β-Si₃N₄(0001) functionalized with NH₂ at 6.0/nm² and NH at 6.0/nm², band of the Si-N stretch of NH2 bonded to Si (3 modes per cell) at the reacting site before the step N-H* + RuCp2 → N-Ru(C5H5)* + CpH, supercell cross-section 1.5 nm²
functional: HSE06-D3(BJ)
remark: such values missed their lab check in r2SCAN+rVV10
harmonic band position averaged over modes with intensities as weights: 848 cm-1

otherwise clean Si(001)-2×1 whose top layer is Ge, band of the wag of SiH2 bonded to two Ge (one mode per cell) at the reacting site before the step SiH2* → SiH* + H* (bridging neighbouring atoms of two dimers in one row (Ge and Ge)), supercell cross-section 2.4 nm²
functional: r2SCAN+rVV10
harmonic frequency: 640 cm-1
harmonic band position after H → D exchange: 478 cm-1

bare tungsten (110) substrate, band of the Mo-F stretch of F bonded to Mo and W (mixed with the W-F stretch of F bonded to Mo and W; 2 modes per cell) at the reacting site after the step MoF6 → MoF5* + F*, supercell cross-section 1.1 nm²
functional: rev-vdW-DF2
remark: such values missed their lab check in r2SCAN+rVV10; the product may have lower forms
harmonic band position averaged over modes with intensities as weights: 457 cm-1

α-cristobalite SiO₂(101) surface with 4.9 single silanol groups per nm², band of the bend of OH bonded to Si (mixed with the Si-O stretch of OH bonded to Si; motion of the slab's own bonds; 2 modes per cell) at the reacting site before the step O-H* + Mo(NMe2)4 → O-Mo(NMe2)3* + HNMe2, supercell cross-section 1.6 nm²
functional: r2SCAN+rVV10
remark: such values missed their lab check in r2SCAN+rVV10
harmonic band position averaged over modes with intensities as weights: 984 cm-1

bare Rh(111), band of the rock of CH3 bonded to two Rh (the higher in wavenumber of 2 such; one mode per cell) at the reacting site before the step Me* + H* → CH4 (earlier: CH4 dissociates at a bond to H), 1.0 nm² cell
functional: r2SCAN+rVV10
remark: such values missed their lab check in r2SCAN+rVV10
harmonic frequency: 706 cm-1
harmonic band position after H → D exchange: 520 cm-1

a-HfO₂ (6.7 OH/nm²), band of the bend of OH bonded to two Hf (the higher in wavenumber of 2 such; one mode per cell) at the reacting site after the step O-H* + SiMe3(NMe2) → O-SiMe3* + HNMe2, supercell cross-section 1.2 nm²
functional: rev-vdW-DF2
remark: such values missed their lab check in r2SCAN+rVV10; one small patch, and a learned potential made the glass; the product may have lower forms
harmonic frequency: 959 cm-1

indium(III) phosphide (InP), (P_In–P_In) defect complex, charge -2, C1 symmetry, local vibrational mode: the highest of 10 found about its light atoms, shared by the defect's P and P
functional: PBEsol at r2SCAN's lattice
remark: further local modes may be missing
harmonic vibrational frequency (64-site supercell, single k-point): 480 cm-1

a-InGaZnO₄ (6.9 OH/nm²), band of the bend of OH bonded to Ga and In (the 2nd highest in wavenumber of 4 such; one mode per cell) at the reacting site before the step O-H* + O-AlCl2* → (O)2AlCl* + HCl (earlier: AlCl3 monomer binds at O-H and loses Cl as HCl), supercell cross-section 1.2 nm²
functional: DFT (PBEsol)
remark: such values missed their lab check in r2SCAN+rVV10; one small patch, and a learned potential made the glass; other bonds also changed, which the equation doesn't show
harmonic frequency: 938 cm-1

HfZrO4 (Pc), Ti on Hf's site next to interstitial H, polar orthorhombic phase, Hf and Zr in alternate (001) planes, charge -3, C1 symmetry, local vibrational mode: the 3rd highest of 3
functional: PBEsol at r2SCAN's lattice
harmonic vibrational frequency: 1004 cm-1

gallium(III) nitride (GaN), (B_Ga–Nᵢ) defect complex, charge +1, Cs symmetry, local vibrational mode: the highest of 8, mainly a stretch of N-N
functional: DFT (r2SCAN)
harmonic vibrational frequency: 1467 cm-1
harmonic vibrational frequency with the defect's ¹⁴N replaced by ¹⁵N: 1441 cm-1
harmonic frequency with ¹⁵N substituted for ¹⁴N at an N site 1.27 Å from the defect N atom: 1443 cm-1

pristine α-Al₂O₃(0001), gain peak (mostly the antisymmetric C-H stretch of CH3 bonded to N) in the infrared difference spectrum (after less before, reacting groups only, field normal to the surface, 20 cm-1 line width) of the step SiMe2(NMe2)2 → SiMe2(NMe2)* + NMe2*, supercell cross-section 1.4 nm²
functional: r2SCAN+rVV10
remark: such values missed their lab check in r2SCAN+rVV10; other bonds also changed, which the equation doesn't show; the product may have lower forms
harmonic frequency: 3075 cm-1

cubic yttrium(III) oxide, (Ge_Y–Hᵢ) defect complex, charge +2, C1 symmetry, local vibrational mode: the 2nd highest of 3 found about its light atoms, a bend or wag of H across its bond to O
functional: HSE06 at r2SCAN's lattice
harmonic vibrational frequency: 988 cm-1

(101̄0) surface of AlN with one NH₂ group bonded to each outermost aluminum and one hydrogen atom to each outermost nitrogen, band of the Hf-N stretch of NH bonded to Al and Hf (one mode per cell) at the reacting site after the step N-H* + N-Hf(NH2)3* → (N)2Hf(NH2)2* + NH3 (earlier: HfCl4 binds at N-H and loses Cl as HCl, then NH3 replaces the grafted group's Cl with NH2, releasing HCl (three times)), supercell cross-section 0.9 nm²
functional: r2SCAN+rVV10
remark: the product may have lower forms; less sure, as it couples to atoms that were held
harmonic frequency: 573 cm-1

α-quartz germanium oxide (P3₁21), (Si_Ge–Si_Ge) defect complex, charge 0, C1 symmetry, local vibrational mode: the 3rd highest of 16
functional: HSE06 at r2SCAN's lattice
remark: its lab check passed, but had no case like this; may lie within the host's longitudinal optical band
harmonic vibrational frequency: 1055 cm-1

2H-tungsten(IV) selenide (P6₃/mmc), (N_Se–O_Se) defect complex, 2H polytype, at the measured lattice, charge -1, C3v symmetry, local vibrational mode: the highest of 5, shared by the defect's N and O
functional: DFT (PBEsol)
harmonic vibrational frequency: 699 cm-1

4H-carborundum, (Be_Si–Oᵢ) defect complex, 4H polytype, charge -1, Cs symmetry, local vibrational mode: the highest of 4, mainly a stretch of C-O
functional: DFT (r2SCAN)
harmonic vibrational frequency: 1280 cm-1
harmonic wavenumber after ¹⁶O → ¹⁸O isotopic substitution of the defect's oxygen: 1252 cm-1
harmonic frequency with ¹³C replacing one ¹²C atom 1.36 Å from the defect's O: 1251 cm-1

bare molybdenum (110) substrate, band of the symmetric Mo-C stretch of CH2 bonded to three Mo (mixed with the rock of CH2 bonded to three Mo; 2 modes per cell) at the reacting site after the step Me* → CH2* + H* (earlier: Me is adsorbed alone), supercell cross-section 1.1 nm²
functional: DFT (PBEsol)
remark: such values missed their lab check in r2SCAN+rVV10; the product may have lower forms
harmonic band position averaged over modes with intensities as weights: 520 cm-1

CuAu-I ordered InGaAs2 (P-4m2), C on As's site next to interstitial H, In and Ga in alternate (001) planes (the real alloy is mostly random), charge 0, Cs symmetry, local vibrational mode: the highest of 6, mainly a stretch of C-H
functional: RPBE at r2SCAN's lattice
remark: the structure may be metastable in r2SCAN
harmonic vibrational frequency (64-site supercell, single k-point): 2857 cm-1

bare Ir(111), band of the antisymmetric C-H stretch of CH3 bonded to Al and Ir (the higher in wavenumber of 2 such; one mode per cell) at the reacting site before the step Cl* + AlMe2* → AlMe2Cl (earlier: AlMe2Cl monomer dissociates at its bond to Cl), 1.0 nm² cell
functional: r2SCAN+rVV10
remark: such values missed their lab check in r2SCAN+rVV10
harmonic frequency: 3068 cm-1
Morse estimate of the anharmonic vibrational wave number: 2935 cm-1
harmonic band position after H → D exchange: 2264 cm-1

bare Cu(110), band of the Mo-O stretch of O bonded to two Cu and Mo (one mode per cell) at the reacting site after the step MoO2Cl2 → MoO2Cl* + Cl*, 1.1 nm² cell
functional: rev-vdW-DF2
remark: such values missed their lab check in r2SCAN+rVV10; the product may have lower forms
harmonic frequency: 723 cm-1

bare ruthenium (0001) substrate, band of the wag of H bonded to B and Ru (the lower in wavenumber of 2 such; one mode per cell) at the reacting site after the step BH3 → BH2* + H*, supercell cross-section 1.0 nm²
functional: DFT (PBEsol)
remark: such values missed their lab check in r2SCAN+rVV10; the product may have lower forms
harmonic frequency: 492 cm-1

H₂S-covered zinc-blende ZnS(110) (one molecule per topmost Zn, degree of dissociation into SH and H equal to 1/3), band of the S-H stretch of weakly hydrogen-bonded SH2 bonded to Zn (one mode per cell) at the reacting site after the step S-H* + HfCl4 → S-HfCl3* + HCl, supercell cross-section 1.2 nm²
functional: DFT (PBEsol)
remark: the product may have lower forms
harmonic frequency: 2159 cm-1

2H-MoS2 (P63/mmc), N on S's site next to N on S's site, 2H polytype, at the measured lattice, charge 0, D3h symmetry, local vibrational mode: the 3rd highest of 4, 2-fold degenerate
functional: DFT (PBEsol)
remark: the structure may be metastable in r2SCAN
harmonic vibrational frequency: 653 cm-1

wurtzite ZnO (P63mc), P on O's site, charge 0, Cs symmetry, local vibrational mode: the 3rd highest of 3, in a phonon gap
functional: DFT (r2SCAN)
remark: its lab check passed, but had no case like this; may depend on the cell's size and k-points
harmonic vibrational frequency: 324 cm-1